DFT results

## PtNi3Ge4 [Pm, no. 6]
DFT (r2SCAN) results
average distance d_avg from Ni to the 10 nearest atoms: 2.598 angstrom